HSEsol run on TiPt2Se3S3, sheet, on the lattice of SnPt2Se3S3 (remark: doubtful) finished: E_vac − E_VBM = 5.51 eV
HSE06@PBE run on WSe2, sheet finished: E_vac − E_VBM = 5.28 eV
DFT-HSE06 run on WSeTe, sheet (remark: doubtful) finished: E_vac − E_VBM = 5.62 eV
DFT-PBE run on GeSe, sheet, +3.2% biaxial strain in its plane finished: E_vac − E_VBM = 4.77 eV
HSE03 run on PbCdO2, sheet (remark: doubtful) finished: E_vac − E_VBM = 4.55 eV
PBE+D3 run on As2Se3, sheet, +0.8% biaxial strain in its plane finished: E_vac − E_VBM = 5.47 eV
DFT-PBE run on KI, sheet, on the lattice of TlI finished: E_vac − E_VBM = 5.79 eV
DFT-PBE run on MoW2Se6, sheet finished: E_vac − E_VBM = 5.14 eV
optB88-vdW run on Sc2SeTe2, sheet, +3% uniaxial strain in its plane, at right angles to a shortest lattice vector (remark: doubtful) finished: E_vac − E_VBM = 5.19 eV
HSE06@PBE run on WTe2, sheet, +0.75% biaxial strain in its plane (remark: doubtful: the step to a band edge, which was taken from another method's bands, may not hold here) finished: E_vac − E_VBM = 4.86 eV
r2SCAN+D3(BJ) run on SnS2, sheet, +2% uniaxial strain along a shortest lattice vector finished: E_vac − E_VBM = 7.13 eV
HSE06@PBE run on Sb4Se3Te3, sheet, +3% biaxial strain in its plane finished: E_vac − E_VBM = 5.48 eV
DFT-PBE run on TiS2, sheet, on the lattice of TiSe2 finished: E_vac − E_VBM = 6.12 eV
SCAN run on As2S3, sheet, -2% uniaxial strain in its plane, at right angles to a shortest lattice vector finished: E_vac − E_VBM = 5.97 eV
DFT (LDA) run on Sn3ZrS8, sheet, +0.75% uniaxial strain in its plane, at right angles to a shortest lattice vector finished: E_vac − E_VBM = 6.77 eV
revPBE+D3(BJ) run on GaN, sheet finished: E_vac − E_VBM = 5.16 eV
AM05 run on Bi2MnS4, sheet, +1% biaxial strain in its plane finished: E_vac − E_VBM = 5.46 eV
HSE03 run on BiSbSe3, sheet, +2.4% biaxial strain in its plane (remark: doubtful) finished: E_vac − E_VBM = 6.02 eV
rev-vdW-DF2 run on SnGeTe2, sheet finished: E_vac − E_VBM = 4.65 eV
LAK run on Sn3Se5S, sheet, -1% biaxial strain in its plane (remark: doubtful) finished: E_vac − E_VBM = 6.47 eV
DFT (LDA) run on GaInSSe, sheet, -1.5% biaxial strain in its plane (remark: doubtful) finished: E_vac − E_VBM = 5.68 eV
DFT-PBEsol run on SbNbC2, sheet, on the lattice of SbVC2 (remark: doubtful) finished: E_vac − E_VBM = 6.11 eV
r2SCAN+D3(BJ) run on Zn2NBr, sheet, +2% biaxial strain in its plane (remark: doubtful) finished: E_vac − E_VBM = 4.57 eV
HSE06@PBE run on WMoSe4, sheet finished: E_vac − E_VBM = 5.36 eV